Computed values

Crystal & Symmetry & System & Method & Remark & Result \\
\hline
rhombohedral La$_4$Zn$_3$ & R$\bar{3}$ & - & r2SCAN & - & bulk modulus B$_0$ 43 GPa \\
tetragonal Ti$_5$Co$_3$ & P4/mmm & - & MS1 & - & D(E) averaged from about 0.2 eV below to about 0.2 eV above E$_F$ 0.706 states/eV per atom; spin polarization near the Fermi level 12.34 %; largest local spin magnetic moment μ$_{spin}$ 1.332 μB \\
trigonal Cd$_2$SnSSe$_2$ & P$\bar{3}$m1 & - & PET-MAD-S 1.6 (machine-learned potential) & - & mean atomic volume 23.3 Å^3/atom \\
rhombohedral NaCu$_3$S$_2$ & R$\bar{3}$m & - & optB88-vdW & - & ΔE$_f$ -0.41 eV/atom \\
orthorhombic Ni$_2$N & Pbcn & - & PBEsol & - & mean atomic volume 9.2 Å^3/atom \\
tetragonal Ti$_4$AuZn$_3$ & P4/mmm & - & r2SCAN+SOC & - & mean atomic volume 15.6 Å^3/atom \\
Cu2Al3 & P-3m1 & - & PBEsol & - & mean atomic volume 14.5 Å^3/atom \\
Nb3Si5C8 & P3m1 & at 6 GPa & SevenNet-l3i5 (machine-learned potential) & - & mean atomic volume 11.5 Å^3/atom \\
rhombohedral CaGa$_2$GeO$_6$ & R$\bar{3}$ & - & AM05 & - & calculated bandgap 3.52 eV \\
orthorhombic TiTe$_3$Se & Ama2 & - & HSE06 & - & calculated bandgap 0.00 eV \\
rhombohedral CoCu$_2$Al$_4$ & R$\bar{3}$m & - & r2SCAN & - & ΔE$_f$ -0.13 eV/atom \\
orthorhombic Mn$_3$Fe$_2$Co$_2$ & Fmmm & at p = 6 GPa & MEAM (force field) & doubtful: it relaxed to a cell whose proportions differ from the given one's by over 8% & mean atomic volume 11.4 Å^3/atom \\